Formula  Symmetry  Case  Functional  Remark  Surface energy [J/m^2]
nickel tin antimonide Ni3Sn2Sb2  #12  (001) surface, 10.4 Å thick  MACE-MPA-0 (machine-learned potential)  -  0.61
TaSiC2  P63mc  (10-10) surface, 11.1 Å film  DFT (PBEsol)  -  1.78
GeSi3O8  Immm  (010) surface, 9.0 Å film  PET-OMat-S+D3(BJ) (machine-learned potential)  -  1.58
(110) intermetallic CoPtAl2 surface  #123  8.5 Å thick  PET-OMat-S (machine-learned potential)  -  1.33
PdSn4  Ccce  (001) surface, 12.8 Å film  PET-OMAD-S (machine-learned potential)  -  0.76
(100) intermetallic Ni3Fe surface  #59  6.0 Å thick  MACE-MPA-0 (machine-learned potential)  -  2.09
(001) cotunnite-type strontium hydride surface  -  14.4 Å thick  optB88-vdW  doubtful: it includes the strain energy of another functional's geometry  0.73
(11-20) WC-type molybdenum phosphide surface  -  8.1 Å thick  PET-OMAD-S (machine-learned potential)  -  2.56
(001) beta-nickel hydride surface  -  5.6 Å thick  DFT (PBEsol)  -  1.57
(11-20) wurtzite indium antimonide surface  -  4.6 Å thick  PET-OMat-S+D3(BJ) (machine-learned potential)  -  0.46
(100) MoSi2-type Cr2Al surface  -  4.4 Å thick  DFT (r2SCAN)  doubtful  3.21
strontium aluminum silicide SrAlSi  #187  (11-20) surface, 6.4 Å thick  r2SCAN+D4  doubtful: it includes the strain energy of another functional's geometry  1.05
PtPd2  I4/mmm  (001) surface, 5.9 Å film  PW91  doubtful: it includes the strain energy of another functional's geometry  1.56
TiSi  Cmmm  (100) surface, 5.4 Å film  DFT (LDA)  doubtful: it includes the strain energy of another functional's geometry  1.99
(110) L10 FeNi surface  #123  8.7 Å thick  PET-OMat-S (machine-learned potential)  -  2.48
(100) MnP-type nickel monosilicide surface  -  10.1 Å thick  DFT (PBEsol)  doubtful: it includes the strain energy of another functional's geometry  2.41